Simulation summary

[r2SCAN+rVV10] α-cristobalite SiO2(101) with 4.9 single silanols per nm², band of the wag of CH2 bonded to two C (mixed with the wag of CH2 bonded to C and N; bend of OH bonded to Si; the higher in wavenumber of 2 such; one mode per cell) at the reacting site after the step O-H* + SiMe3(NC4H8) → O-SiMe2(NC4H8)* + CH4, 1.6 nm² cell (remark: such values missed their lab check in r2SCAN+rVV10; the product may have lower forms): vibrational frequency in the harmonic approximation = 1314 cm-1
[DFT (PBEsol)] diamond-cubic germanium (Fd-3m), sulfur at a substitutional site complexed with hydrogen at an interstitial site (S(Ge)–H(i)), at the measured lattice, charge +1, C3v symmetry, local vibrational mode: the highest of 3, mainly a stretch of Ge-H (remark: the cell may be too small): ω_harm (64-site cell, 1 k-point) = 1982 cm-1
[r2SCAN meta-GGA] HfO2 (Pca21), Zr on Hf's site next to interstitial H, charge +1, C1 symmetry, local vibrational mode: the highest of 3, mainly a stretch of O-H: vibrational frequency in the harmonic approximation = 3567 cm-1, harmonic vibrational frequency of the deuterated defect (H → D) = 2593 cm-1, ¹⁸O-labelled mode wavenumber in the harmonic approximation (label replacing one ¹⁶O at 0.97 Å from the H of the defect) = 3555 cm-1
[r2SCAN meta-GGA] wurtzite gallium mononitride, beryllium at the gallium position complexed with a vacancy on the nitrogen sublattice (Be(Ga)–V(N)), charge 0, C3v symmetry, local vibrational mode: the highest of 3, 2-fold degenerate (remark: may lie within the host's longitudinal optical band): vibrational frequency in the harmonic approximation = 781 cm-1, harmonic vibrational wavenumber (fewer displacements, as in the comparison of functionals) = 785 cm-1
[DFT (PBEsol)] amorphous InGaZnO4 with 6.9 OH per nm², band of the Al-O stretch of OH bonded to Al and In (one mode per cell) at the reacting site before the step O-AlCl2* + H2O → O-AlCl(OH)* + HCl (earlier: AlCl3 monomer binds at O-H and loses Cl as HCl), 1.2 nm² cell (remark: such values missed their lab check in r2SCAN+rVV10; one small patch, and a learned potential made the glass): vibrational frequency in the harmonic approximation = 686 cm-1
[PBEsol at r2SCAN's lattice] ordered Hf0.5Zr0.5O2 (Pc), carbon at the oxygen position complexed with yttrium at the hafnium position (C(O)–Y(Hf)), polar orthorhombic phase, Hf and Zr in alternate (001) planes, charge +1, at a 3-fold site of O, C1 symmetry, local vibrational mode: the only one (remark: its lab check passed, but had no case like this): vibrational frequency in the harmonic approximation = 944 cm-1
[DFT (PBEsol)] Si0.5Ge0.5(100) surface with OH on the dimer Si and H on the dimer Ge, in a zigzag pattern along each row, band of the bend of GeH bonded to Ge and two Si (the lower in wavenumber of 2 such; one mode per cell) at the reacting site after the step O-H* + MoO2Cl2 → O-MoO2Cl* + HCl, cell area 1.2 nm² (remark: one random arrangement of the alloy; the product may have lower forms): vibrational frequency in the harmonic approximation = 519 cm-1
[r2SCAN+rVV10] (0001) surface of β-Si3N4 bearing 6.0 NH2 and 6.0 NH per square nanometer, band of the Si-N stretch of NH2 bonded to Si (mixed with the motion of the slab's own bonds; 6 modes per cell) at the reacting site before the step N-H* + HfBr4 → N-HfBr3* + HBr, cell area 1.5 nm² (remark: such values missed their lab check in r2SCAN+rVV10): intensity-weighted band centre (harmonic) = 836 cm-1, harmonic vibrational frequency upon H-to-D isotopic substitution = 793 cm-1
[r2SCAN+rVV10] pristine Ru(0001), band of the umbrella of CH3 bonded to Si (one mode per cell) at the reacting site after the step SiHMe3 → SiMe3* + H*, cell area 1.0 nm² (remark: such values missed their lab check in r2SCAN+rVV10; the product may have lower forms): vibrational frequency in the harmonic approximation = 1240 cm-1, harmonic vibrational frequency upon H-to-D isotopic substitution = 972 cm-1
[DFT (PBEsol)] O/Mo(110) (2×1), 0.5 ML in threefold hollow sites, band of the antisymmetric deformation of CH3 bonded to Si (mixed with the antisymmetric deformation of CH3 bonded to N; umbrella of CH3 bonded to N; 7 modes per cell) at the reacting site after the step SiMe3(NMe2) → SiMe3* + NMe2*, cell area 1.1 nm² (remark: such values missed their lab check in r2SCAN+rVV10; the product may have lower forms): intensity-weighted band centre (harmonic) = 1381 cm-1
[HSE06 at r2SCAN's lattice] zinc-blende InP (F-43m), Be on In's site next to Se on P's site, charge 0, C3v symmetry, local vibrational mode: the 2nd highest of 4 (remark: may lie within the host's longitudinal optical band): ω_harm (64-site cell, 1 k-point) = 360 cm-1
[r2SCAN+rVV10] pristine Rh(111), band of the Mo-O stretch of O bonded to Mo and Rh (one mode per cell) at the reacting site after the step MoO2Cl* → MoO2* + Cl* (earlier: MoO2Cl2 dissociates at its bond to Cl), cell area 1.0 nm² (remark: such values missed their lab check in r2SCAN+rVV10; the product may have lower forms): vibrational frequency in the harmonic approximation = 778 cm-1
[DFT (PBEsol)] α-Al2O3(0001) (hydroxylated, bridging OH: 15.3 nm⁻²), band of the Al-O stretch of O bonded to two Al and Ru (mixed with the Ru-O stretch of O bonded to two Al and Ru; one mode per cell) at the reacting site after the step O-H* + RuCp2 → O-Ru(C5H5)* + CpH, cell area 1.4 nm² (remark: such values missed their lab check in r2SCAN+rVV10; the product may have lower forms): vibrational frequency in the harmonic approximation = 746 cm-1
[HSE06 at r2SCAN's lattice] red copper oxide (Pn-3m), nitrogen at the oxygen position complexed with hydrogen at an interstitial site (N(O)–H(i)), charge 0, Cs symmetry, local vibrational mode: the 3rd highest of 5, a bend or wag of H across its bond to N (remark: the structure may be metastable in r2SCAN): vibrational frequency in the harmonic approximation = 760 cm-1
[PBEsol at r2SCAN's lattice] monoclinic ZrO2 (P21/c), Hf on Zr's site next to Si on Zr's site, charge -1, C1 symmetry, local vibrational mode: the 2nd highest of 2, mainly a stretch of O-Si (remark: its lab check passed, but had no case like this; may lie within the host's longitudinal optical band): vibrational frequency in the harmonic approximation = 802 cm-1
[r2SCAN meta-GGA] 4H-carborundum, aluminum at the silicon position complexed with a carbon self-interstitial (Al(Si)–C(i)), 4H polytype, charge +3, Cs symmetry, local vibrational mode: the 2nd highest of 7 found about its light atoms, mostly of atoms other than the defect's C and Al (remark: further local modes may be missing): vibrational frequency in the harmonic approximation = 1093 cm-1
[r2SCAN+rVV10] pristine Ir(111), band of the Ir-C stretch of CH2 bonded to C and Ir (one mode per cell) at the reacting site before the step Et* + H* → C2H6 (earlier: C2H6 dissociates at a bond to H), cell area 1.0 nm² (remark: such values missed their lab check in r2SCAN+rVV10): vibrational frequency in the harmonic approximation = 482 cm-1, harmonic vibrational frequency upon H-to-D isotopic substitution = 436 cm-1
[RPBE at r2SCAN's lattice] CuAu-I ordered InGaAs2 (P-4m2), Be on Ga's site next to a vacancy of As, In and Ga in alternate (001) planes (the real alloy is mostly random), charge 0, Cs symmetry, local vibrational mode: the highest of 3, mainly a stretch of As-Be: ω_harm (64-site cell, 1 k-point) = 558 cm-1
[DFT (PBEsol)] H-terminated Si(110) (apart from the reaction site), band of the bend of GeH bonded to Ge and two Si (2 modes per cell) at the reacting site after the step GeH4(g) → GeH3* + H* (at two bonded surface atoms (bare Ge and bare Ge)), cell area 1.3 nm² (remark: the product may have lower forms): intensity-weighted band centre (harmonic) = 548 cm-1
[rev-vdW-DF2] clean MgO(100), band of the Mg-N stretch of N bonded to two C and Mg (mixed with the skeletal bend at N bonded to two C and Mg; motion of the slab's own bonds; one mode per cell) at the reacting site after the step SiMe3(NMe2) → SiMe3* + NMe2*, cell area 1.4 nm² (remark: such values missed their lab check in r2SCAN+rVV10; the product may have lower forms; less sure, as it couples to atoms that were held): vibrational frequency in the harmonic approximation = 424 cm-1
[PBEsol at r2SCAN's lattice] calcium difluoride (Fm-3m), yttrium at the calcium position complexed with hydrogen at an interstitial site (Y(Ca)–H(i)), charge 0, C4v symmetry, local vibrational mode: the 2nd highest of 3, 2-fold degenerate: vibrational frequency in the harmonic approximation = 964 cm-1
[RPBE at r2SCAN's lattice] cubic yttrium sesquioxide (Ia-3), vacancy on the oxygen sublattice complexed with hydrogen at an interstitial site (V(O)–H(i)), charge -1, C1 symmetry, local vibrational mode: the highest of 3: vibrational frequency in the harmonic approximation = 1113 cm-1
[RPBE at r2SCAN's lattice] sphalerite zinc telluride, aluminum at the zinc position complexed with phosphorus at the tellurium position (Al(Zn)–P(Te)), charge 0, C3v symmetry, local vibrational mode: the highest of 6 found about its light atoms, shared by the defect's Al and P (remark: the defect has a further local mode, which wasn't calculated; further local modes may be missing): ω_harm (64-site cell, 1 k-point) = 420 cm-1
[rev-vdW-DF2] hydroxylated hexagonal La2O3(0001) surface with 10.0 OH/nm², band of the La-O stretch of O bonded to Hf and three La (mixed with the La-O stretch of OH bonded to three La; the lower in wavenumber of 2 such; one mode per cell) at the reacting site after the step O-H* + O-HfCl3* → (O)2HfCl2* + HCl (earlier: HfCl4 binds at O-H and loses Cl as HCl), cell area 1.2 nm² (remark: such values missed their lab check in r2SCAN+rVV10; one of several forms of this termination; the product may have lower forms; less sure, as it couples to atoms that were held): vibrational frequency in the harmonic approximation = 292 cm-1
[r2SCAN meta-GGA] cubic boron monoarsenide, antisite arsenic on the boron sublattice complexed with hydrogen at an interstitial site (As(B)–H(i)), charge 0, C3v symmetry, local vibrational mode: the highest of 2, mainly a stretch of As-H: vibrational frequency in the harmonic approximation = 1863 cm-1, ω_harm (64-site cell, 1 k-point) = 1835 cm-1, harmonic vibrational frequency of the deuterated defect (H → D) = 1323 cm-1
[rev-vdW-DF2] AlN(10-10), with one NH2 on each top Al and one H on each top N, band of the N-C stretch of CH2 bonded to C and N (mixed with the N-C stretch of CH3 bonded to N; 2 modes per cell) at the reacting site after the step N-H* + Hf(NEtMe)4 → N-Hf(NEtMe)3* + HNEtMe, 0.9 nm² cell (remark: the product may have lower forms): intensity-weighted band centre (harmonic) = 1129 cm-1
[HSE06 at r2SCAN's lattice] ZrSiO4 (I41/amd), F on O's site next to interstitial H, charge 0, C1 symmetry, local vibrational mode: the 2nd highest of 4, a bend or wag of H across its bond to Si: vibrational frequency in the harmonic approximation = 1366 cm-1